Calculated properties

| formula | space group | system | method | remark | calculated E_g [eV] | measured |
|---|---|---|---|---|---|---|
| Sb₂SiO₅ | Cmc2₁ | - | HSE06 | doubtful: it relaxed to a cell whose proportions differ from the given one's by over 8% | 4.36 | - |
| BaMgS2 | Pnma | - | HSE06 | - | 3.39 | - |
| zirconium triselenide (ZrSe₃) | P2₁/m | under biaxial strain of -1.5% in the (001) plane | GFN1-xTB (tight binding) | - | 0.00 | unstrained ZrSe3 (ZrSe3 type, P21/m): optical gap = 1.25 eV |
| TiTaMoAl | Pmmm | - | rMS-RPBEl | - | 0.00 | - |
| HfPb₂GeO₈ | Cmm2 | - | LDA | - | 0.27 | - |
| CoPt₈ | I4/mmm | pressure: 15 GPa | PBEsol+DMFT | - | 0.00 | - |
| Be₂CuAlTe₄ | I4̄2m | - | HISS | - | 2.66 | - |
| MgAg₂SiTe₄ | I4̄2m | - | PBEsol | - | 0.56 | - |
| LiZrPtIn | F4̄3m | under biaxial strain of -1% in the (001) plane | HSE06 | - | 1.46 | - |
| ordered Sc₀.₅Al₀.₅N | P4/nmm | pressure: 1.5 GPa | LDA | doubtful: the gap is so narrow that the bands may be crossed or inverted | 0.14 | - |
| LuGeNO₂ | Imma | - | DD-r2SCANH | - | 3.48 | - |
| wurtzite AlAs | P63mc | -1.2% uniaxial strain along [0001] | TASK | - | 2.85 | unstrained AlAs (F-43m): band gap = 2.16 eV (298 K) |
| CsAlS₂ | C2/c | uniaxially strained by +1.6% along [010] | HSE06 | - | 4.39 | - |
| CsBrF₂ | R3̄m | under biaxial strain of -0.75% in the (0001) plane | HSE06 | - | 4.75 | - |
| strontium nitride iodide (Sr₂NI) | P6₃/mmc | pressure: 0.5 GPa | v2-sregTM | - | 2.03 | - |
| HfGe5N8 | I-4 | - | HSE06 | - | 2.89 | - |